DFT results

According to HSE06, oxygen interstitial defect in amorphous In-Ga-Zn oxide of metal composition In:Ga:Zn = 3:1:2 (at a site where it rests at charge 0 as a peroxide ion, with O bonded to Ga at 1.92 Å, Zn at 1.98 Å, and O bonded to Ga at 2.02 Å, Ga at 2.09 Å, Fermi level at the conduction band minimum, against ½O2) (remark: a learned potential made the glass; not checked against measurements, and a related check on crystals missed; one site in one model) has an E_f (q = 0) of 0.86 eV and an E_f (q = -2) of -0.28 eV.